DFT results

1. C4H10Cl2N6O4Zn (P21/c), at 8 GPa: DD-RSH-CAM calculated lowest direct band-gap energy E_dir 8.208 eV
2. C10H16N2O8Pd (P1, No. 1), under an applied pressure of 1 GPa: evGW0@PBEsol calculated lowest direct band-gap energy E_dir 5.656 eV
3. Cs2AlGaC4O12 (P-1, No. 2): RS-DDH calculated lowest direct band-gap energy E_dir 7.992 eV, median of the energy distribution of optical transitions 16.92 eV
4. AuAlSTe (I2_12_12_1, No. 24): r²SCAN0 calculated lowest direct band-gap energy E_dir 2.007 eV
5. SnGe3O8 (C2/m, No. 12), +1% strain applied along the [100] axis: GW (G₀W₀@PBE) calculated lowest direct band-gap energy E_dir 3.141 eV
6. Sb4As2TeS3 (Cm, No. 8), +1.6% strain applied along the [010] axis: vdW-DF-C09 (remark: doubtful: the gap is so narrow that the bands may be crossed or inverted) calculated lowest direct band-gap energy E_dir 0.173 eV
7. cubic perovskite KYbF3: PBEsol (remark: 4f levels left out) calculated lowest direct band-gap energy E_dir 6.270 eV
8. Zn2Mg2SSe3 (P3m1, No. 156): GLLB-SC calculated lowest direct band-gap energy E_dir 3.073 eV
9. Cs6OTe2 (P-3m1), at 0.5 GPa: HSE06 calculated lowest direct band-gap energy E_dir 2.744 eV, median of the energy distribution of optical transitions 5.987 eV
10. Sc3AsOS2 (C2/m): HSE06 calculated lowest direct band-gap energy E_dir 0.622 eV
11. cadmium tin chloride (CdSnCl6) (R-3, No. 148): MS0 calculated lowest direct band-gap energy E_dir 2.611 eV
12. SiAs2O7 (P6_3/m, No. 176): mTASK calculated lowest direct band-gap energy E_dir 5.285 eV
13. calcium cobalt fluoride (CaCoF5) (C2/m, No. 12), (001) in-plane biaxial strain of -3%: HSE06 calculated lowest direct band-gap energy E_dir 4.487 eV, max. atomic spin moment m_s 3.295 Bohr magnetons, energy difference ΔE with respect to the unstrained lattice 21.31 meV per atom, avg. in-plane stress (+ = tension) -7.883 GPa
14. MgSbF5 (Immm, No. 71): r²SCANh calculated lowest direct band-gap energy E_dir 4.257 eV
15. magnesium copper gallium selenide (Mg2CuGaSe4) (I-4, No. 82): MS-B86bl calculated lowest direct band-gap energy E_dir 1.233 eV
16. Cd3SbCl3 (Pm, No. 6): optB88-vdW calculated lowest direct band-gap energy E_dir 0.486 eV